First-principles data

(11-20)-oriented YNi4Ga2Al surface (R-3m), 4.0 Å film | HSE06 (remark: doubtful: it includes the strain energy of another functional's geometry) | surface energy: 1.63 J/m2
(101)-oriented Fe4CoSi surface (P4/mmm), 10.6 Å film | PBEsol | surface energy: 2.89 J/m2
(10-10)-oriented Hf3RhPd2Al3 surface (P-62m), 18.6 Å film | PBEsol | surface energy: 2.18 J/m2
Cu6Zn5Al (Cmmm), (010) surface, 12.6 Å film | r2SCAN | surface energy: 1.36 J/m2
(0001)-oriented ZrTi6Ge4 surface (R-3m), 14.0 Å film | HSE12s (remark: doubtful: it includes the strain energy of another functional's geometry) | surface energy: 1.97 J/m2
(10-10)-oriented La3Pt2NiSn3 surface (P-62m), 6.6 Å film | PBEsol | surface energy: 1.24 J/m2
(110)-oriented Ti8Ta surface (I4/mmm), 18.4 Å film | vdW-DF-C09 (remark: doubtful: it includes the strain energy of another functional's geometry) | surface energy: 2.10 J/m2
(100)-oriented PtCu3 surface (I4/mmm), 7.4 Å film | MACE-MPA-0 (machine-learned potential) | surface energy: 1.50 J/m2
Mg3Y3PtSi2 (P-62m), (10-10) surface, 12.4 Å film | r2SCAN | surface energy: 1.35 J/m2
Zr8CN2 (C2/m), (010) surface, 3.8 Å film | HSE06 (remark: doubtful: it includes the strain energy of another functional's geometry) | surface energy: 2.03 J/m2
(001)-oriented PbO2 surface (Pnma), 14.1 Å film | PBEsol (remark: doubtful: the cells may differ in a second way, such as a distortion that only some of them made, so their differences needn't come from the stated change) | surface energy: 1.04 J/m2
(110)-oriented SrGeF6 surface (Fm-3m), 5.9 Å film | PBEsol | surface energy: 0.47 J/m2
NpS2 (P4/nmm), (001) surface, 14.9 Å film | PBEsol+SOC | surface energy: 0.62 J/m2
(001)-oriented Ir4Rh3 surface (I4/mmm), 13.3 Å film | vdW-DF2 (remark: doubtful: it includes the strain energy of another functional's geometry) | surface energy: 1.79 J/m2
(100)-oriented SrMg2InSn surface (I4mm), 9.3 Å film | r2SCAN | surface energy: 0.83 J/m2
(001)-oriented ZrTiSi surface (I4/mmm), 14.7 Å film | HSE06 (remark: doubtful: it includes the strain energy of another functional's geometry) | surface energy: 1.84 J/m2
(0001)-oriented Ta2Mo3 surface (R-3m), 18.5 Å film | r2SCAN | surface energy: 3.66 J/m2
(010)-oriented Ti3Se surface (Cmcm), 9.4 Å film | HSE06 (remark: doubtful: it includes the strain energy of another functional's geometry) | surface energy: 2.17 J/m2
(001)-oriented NiFe surface (I41/amd), 12.4 Å film | PET-OMat-S (machine-learned potential) | surface energy: 2.32 J/m2
(100)-oriented Li2MgTiO4 surface (I-4m2), 6.0 Å film | PBEsol | surface energy: 0.88 J/m2
(001)-oriented Hf4S surface (P2/c), 8.6 Å film | LDA (remark: doubtful: it includes the strain energy of another functional's geometry) | surface energy: 2.19 J/m2
(100)-oriented Cd2ZnSeTe2 surface (Cmc21), 13.2 Å film | LDA (remark: doubtful: it includes the strain energy of another functional's geometry) | surface energy: 0.34 J/m2
(010)-oriented Pd3Au2Al surface (Cmmm), 18.6 Å film | PBEsol | surface energy: 1.67 J/m2
MgZrIrAl (F-43m), (110) surface, 4.5 Å film | vdW-DF3-opt1 (remark: doubtful: it includes the strain energy of another functional's geometry) | surface energy: 1.54 J/m2